Calculated properties

[revTPSS] monoclinic B4PAsBiSb [No. 6] (remark: doubtful: it includes the strain energy of another functional's geometry): E_mix (ref. B4PAsSb2 and B4PAsBi2, both R3m) = 2.843 meV atom⁻¹
[HSE06] B8P2As2Bi3Sb [Pm]: E_mix (ref. B4PAsSb2 and B4PAsBi2, both R3m) = 1.355 meV atom⁻¹